Computed values

Ag₃AsS₄ in I4̄2m, tetragonal, (100)-oriented surface, 11.3-Å-thick slab by optPBE-vdW -> CBM depth below vacuum 5.06 eV
BaAu₂GeTe₄ in I222, orthorhombic, (010)-oriented surface, 15.9-Å-thick slab by LDA -> CBM depth below vacuum 4.95 eV
InGa5Te3Se3 in Cm, sheet, 2 layers by r2SCAN+D3(BJ) (remark: doubtful) -> CBM depth below vacuum 3.56 eV
Sr₂CdO₃ in P3̄m1, trigonal, (101̄0)-oriented surface, 12.3-Å-thick slab by SCAN+rVV10 -> CBM depth below vacuum 2.30 eV
YWN₃ in Ama2, orthorhombic, (100)-oriented surface, 7.5-Å-thick slab by HSEsol -> CBM depth below vacuum 2.11 eV
ZrTaN3 in Pnma, (100) surface, 5.7 Å film by LDA -> CBM depth below vacuum 4.46 eV
Ti₂GeO₆ in P4₂/mnm, tetragonal, (001)-oriented surface, 17.6-Å-thick slab by PBEsol -> CBM depth below vacuum 4.62 eV
RbLaS2 in R-3m, (11-20) surface, 6.4 Å film by SCAN+rVV10 -> CBM depth below vacuum 1.93 eV
IrSbP in P21/c, (010) surface, 12.3 Å film by HSE06 -> CBM depth below vacuum 4.64 eV
ZrGe₂O₆ in P3̄1m, trigonal, (101̄1)-oriented surface, 12.4-Å-thick slab by HSE06 -> CBM depth below vacuum 3.22 eV
ordered Cd₀.₂₅Zn₀.₇₅S in Cm, monoclinic, (010)-oriented surface, 5.8-Å-thick slab by HSE06 -> CBM depth below vacuum 3.27 eV
cristobalite SiO₂ in P4₁2₁2, tetragonal, (101)-oriented surface, 12.3-Å-thick slab by r2SCAN -> CBM depth below vacuum 2.29 eV [experiment: SiO2 (phase not stated): electron affinity = 0.9 eV]
ZrSe2I2, sheet by SCAN+rVV10 -> CBM depth below vacuum 4.45 eV
NaMoO₃F in P2₁/m, monoclinic, (010)-oriented surface, 7.4-Å-thick slab by MS2 -> CBM depth below vacuum 4.90 eV
Ga₂AlAsSe₃ in Cm, monoclinic, (010)-oriented surface, 9.7-Å-thick slab by LDA (remark: doubtful: the cell's symmetry or starting geometry may have kept it from a lower structure) -> CBM depth below vacuum 4.35 eV
Mg₃BN₃ in P4/mmm, tetragonal, (110)-oriented surface, 4.4-Å-thick slab by r2SCAN -> CBM depth below vacuum 2.93 eV